Ce-alloyed polar Pca2₁ Hf$_{0.5}$Zr$_{0.5}$O$_2$ with Ce on 6.25% of cation sites, (001)-oriented film at +1% epitaxial strain, biaxial, one Hf$_{15}$Zr$_{15}$Ce$_2$O$_{64}$ special quasirandom structure, uniform switching through the t-phase
functional: HSE06 on r²SCAN+rVV10 geometries
remark: not checked against measurements; the tetragonal structure is no minimum here, so the path may pass by others
switching barrier: 52.8 meV per formula unit